Calculated properties

compound & space group & system & method & result \\
\hline
GaInAg2Te2Se2 & C2, monoclinic & - & Boltzmann equation in r2SCAN+rVV10 & off-diagonal share of the phonon thermal conductivity at room temperature (r2SCAN including dispersion interactions) 19.36 %; max/min LTC anisotropy at room temperature (DFT-r2SCAN + BTE) 1.40; lowest directional κL at room temperature (r2SCAN, phonon BTE) 0.48 W/m·K; mean relative phonon linewidth at room temperature (dispersion-corrected r2SCAN) 6.5 %; orientation-averaged phonon thermal conductivity at room temperature from r²SCAN Boltzmann transport calculations 0.57 W/m·K \\
TlCuTiSe3 & Cmcm & - & HSE06 & magnetic moment per atom 0.00 μ_B/atom \\
Al4Bi2O9 & Pbam, orthorhombic & - & Boltzmann equation in r2SCAN & fractional contribution of intermode tunnelling to κph at room temperature from the phonon Boltzmann equation in r2SCAN 5.66 %; max/min LTC anisotropy at room temperature (DFT-r2SCAN + BTE) 1.23; lowest directional κL at room temperature (r2SCAN, phonon BTE) 7.72 W/m·K; average frequency-normalised phonon broadening at room temperature at the r2SCAN level 1.2 %; orientation-averaged phonon thermal conductivity at room temperature from r²SCAN Boltzmann transport calculations 8.77 W/m·K \\
YMoN2 & Pnma & - & r²SCAN & κ-weighted median phonon MFP (r2SCAN, BTE, 300 K) 61.1 nm; four-phonon contribution to the total scattering rate of heat-carrying phonons at room temperature (BTE, r2SCAN) 2.0 % \\
Li2GeF6 & P321, trigonal & - & r2SCAN, static, by perturbation theory & largest static nonlinear optical coefficient d for parallel polarisations 0.01 pm/V; powder average of the second-order non-linear coefficient d at zero frequency 0.0077 pm/V \\
MgZn2BeO4 & I-42m & - & HSE06 & calculated energy band gap 3.99 eV \\
MgNa4Si2Se6 & C2, monoclinic & - & r²SCAN & shear modulus G 21 GPa; tensile modulus 51 GPa \\
Ir4TaMg3 & Im-3m, cubic & (110) facet & r²SCAN & surface energy 2.21 J/m2 \\
InGeS3 & R-3, rhombohedral & - & HSE06 & formation energy per atom -0.51 eV per atom \\
Zr2PbCaO6 & Pmc21, orthorhombic & - & r²SCAN & average volume per atom 13.6 Å³/atom \\
VZn2BiO6 & Pnma, orthorhombic & - & r²SCAN & shear modulus G 38 GPa; tensile modulus 100 GPa \\
Rh12Ho2As7 & P-3, trigonal & - & r2SCAN, from the Fermi surface & average plasma frequency 2.21 eV \\
Zn2HgMgS4 & I-42m, tetragonal & - & r2SCAN+rVV10 & calculated smallest direct gap 2.06 eV \\
GaZnAgTe3 & C2221, orthorhombic & temperature: 300 & Boltzmann equation in the hybrid HSE06 & orientation-averaged phonon thermal conductivity at room temperature calculated with the HSE06 hybrid functional 3.2 W/m·K; lowest principal lattice thermal conductivity (LTC) at room temperature from an HSE06 phonon BTE calculation 2.91 W/m·K; κL,max/κL,min at room temperature (HSE06, BTE) 1.19; phonon ⟨Γ/ω⟩ at room temperature (HSE06, BTE) 1.76 %; wave-like tunneling fraction of κL at room temperature from the Boltzmann transport equation with HSE06 3.45 % \\
Ba2CdS3 & Pnma & - & r2SCAN+rVV10 & magnetic moment per atom 0.00 μ_B/atom \\
Mo3W2Si3 & Ibam, orthorhombic & - & r2SCAN, from the optical spectrum & free-carrier plasma frequency ωp 3.48 eV \\